Calculated properties

YbBr2 [Pbca], (010) surface, 13.5 Å film by hybrid DFT (HSE06) => average distance from each atom to its closest neighbor 2.845 Å, separation of the film's two opposite outermost atomic planes 14.37 Å, shortest interatomic distance d<sub>min</sub> 2.773 Å
NiPt [I41/amd], (001) surface, 7.6 Å film by DFT (PBEsol) => average distance from each atom to its closest neighbor 2.570 Å, separation of the film's two opposite outermost atomic planes 5.656 Å, shortest interatomic distance d<sub>min</sub> 2.555 Å
ordered Ba<sub>2.5</sub>Ca<sub>0.5</sub>Mg<sub>2</sub> [P4/mmm, tetragonal], (110)-oriented surface, 12.2 Å film by DFT (r2SCAN) => average distance from each atom to its closest neighbor 3.653 Å, separation of the film's two opposite outermost atomic planes 9.683 Å, shortest interatomic distance d<sub>min</sub> 3.556 Å
NbIr [Pmma], (100) surface, 20.5 Å film by DFT (r2SCAN) => average distance from each atom to its closest neighbor 2.714 Å, separation of the film's two opposite outermost atomic planes 18.50 Å, shortest interatomic distance d<sub>min</sub> 2.658 Å